Computed values

According to DFT-r2SCAN, SrCaAg10 (Pmmm) has a real part of the relative permittivity at 633 nm of -15 and a dielectric loss factor ε″ at 633 nm wavelength of 5.9. According to r2SCAN+rVV10, InPSeS3 (P1) has a C24 of -2.5 GPa, a C25 of 2.1 GPa, a C26 of -2.1 GPa, a C34 of -1.6 GPa, a C35 of 2.2 GPa and a C36 of 0.9 GPa. At the r2SCAN+U+rVV10 level, Rb3Cr2Cl7 (I4/mmm) shows a mean Bader charge on rubidium atoms of 0.87 e, a mean Bader charge on chromium atoms of 1.38 e and a mean Bader charge on chlorine atoms of -0.77 e. According to DFT-r2SCAN, RbBiO3 (R-3) has a r2SCAN gap without SOC of 1.69 eV. According to DFT-r2SCAN, HfRhPdGa (I-4m2) has an unscreened Drude plasma frequency ħω_p of 1.81 eV, a lowest bare plasma energy over all polarisations of 1.59 eV, a lowest plasmon energy of 14.24 eV, an absorptance averaged over the solar spectrum in the opaque limit of 47 %, a fraction of daylight transmitted by a 10-nm-thick film of 18 % and a spectral width of the indefinite-permittivity range of 0.00 eV. At the r2SCAN+rVV10 level, Na3YTi2Te6 (C2/m) shows a computed energy band gap of 0.0 eV. According to DFT-r2SCAN, Hf3TiRh4 (P4/mmm) has an imaginary part of the dielectric constant due to interband transitions at 3 eV of 13 and an imaginary part of the dielectric constant due to interband transitions at 5 eV of 13. At the DFT-r2SCAN level, BaPd2GeAs (I4/mmm) shows an unscreened Drude plasma frequency ħω_p of 4.47 eV, a lowest bare plasma energy over all polarisations of 2.59 eV, a lowest plasmon energy of 12.51 eV, a plasmonic quality factor −ε_1/ε_2 at 633 nm of 0.22, an absorptance averaged over the solar spectrum in the opaque limit of 43 % and a fraction of daylight transmitted by a 10-nm-thick film of 41 %. According to r2SCAN+rVV10, C22H36CuN6O12 (P-1) has an electron effective mass m_n* (density of states) of 6.9 mₑ, an effective conduction band density of states (300 K) of 4.5e+20 per cm³, an energy separation to the next conduction band of the same spin of 1.20 eV, an absolute energy difference between the majority- and minority-spin conduction band edges of 1.25 eV, a density of states effective mass of holes of 12 mₑ and a hole effective density of states (Nv) at 300 K of 1e+21 per cm³. According to DFT-r2SCAN, CrMnPd14 (P4/mmm) has a Cr 3d PDOS at E_F (states/eV/Cr atom) of 1.60, a Mn 3d PDOS at E_F (states/eV/Mn atom) of 0.093 and a Pd 4d PDOS at E_F (states/eV/Pd atom) of 1.13. At the DFT-r2SCAN level, Co2TaAl (P4/mmm) shows an imaginary part of the dielectric constant due to interband transitions at 0.5 eV of 28, an imaginary part of the dielectric constant due to interband transitions at 0.75 eV of 20, an imaginary part of the dielectric constant due to interband transitions at 1 eV of 15, an imaginary part of the dielectric constant due to interband transitions at 1.25 eV of 12, an imaginary part of the dielectric constant due to interband transitions at 1.5 eV of 15 and an imaginary part of the dielectric constant due to interband transitions at 2 eV of 16. According to DFT-r2SCAN, SrAgAl3 (I4mm) has a mean Bader charge on strontium atoms of 1.35 e, a mean Bader charge on silver atoms of -1.81 e and a mean Bader charge on aluminum atoms of 0.15 e. According to DFT-r2SCAN, CaPt2Ga (R-3m) has a ħω_p of 4.41 eV, a root-mean-square Fermi velocity of 5.80 ×10⁵ m/s, an electrical resistivity times electron MFP of 16.0 ×10⁻¹⁶ Ω m², an ω_p,min of 3.44 eV, a max. plasma freq. of 5.89 eV and a resistivity–mean free path product along the best axis of 9.72 ×10⁻¹⁶ Ω m². At the r2SCAN+rVV10 level, Tl3U2NpSe6 (C2/m) shows a Tl 6s orbital occupancy per atom of 1.9, a Tl 6s-band center vs. VBM (occupied states) of -5.72 eV, a Tl 6p orbital occupancy per atom of 0.9, a U 6d orbital occupancy per atom of 2.0, a U 5f orbital occupancy per atom of 3.1 and a U 5f-band center vs. VBM (occupied states) of -0.54 eV. According to DFT-r2SCAN, MnPdAu (Cm) has a ħω_p of 4.74 eV, a root-mean-square Fermi velocity of 6.73 ×10⁵ m/s, an electrical resistivity times electron MFP of 15.4 ×10⁻¹⁶ Ω m², an ω_p,min of 3.50 eV, a max. plasma freq. of 5.85 eV and a resistivity–mean free path product along the best axis of 10.1 ×10⁻¹⁶ Ω m². At the r2SCAN+U level, MgMn3CrO8 (C2/m) shows a Cr atomic magnetic moment μ(Cr) of -2.42 μB.